First-principles data

When the reaction O-H* + O-SiH2(NHtBu)* → (O)2SiH2* + tBuNH2 (later ligand exchange; following O-H* + SiH2(NHtBu)2 → O-SiH2(NHtBu)* + tBuNH2; the grafted Si is bonded to one O of the surface) on amorphous SiO$_{2}$ with 4.1 OH/nm² (surface supercell of 1.45 nm²) is calculated with ωB97M-V//r²SCAN+rVV10 (remark: r2SCAN+rVV10 missed its lab check on barriers; may be largely strain; one patch of a glass that a learned potential made), the E$_{a}$ (relative to the path's starting point) is 0.50 eV, the reverse activation energy from the adsorbed products is 0.44 eV and the maximum uphill energy along the full pathway through desorption, from any state to any later one is 0.82 eV.